Computed values

oxygen difluoride (OF2) (No. 141)
functional: GW (G₀W₀@r2SCAN)
calculated band gap: 9.35 eV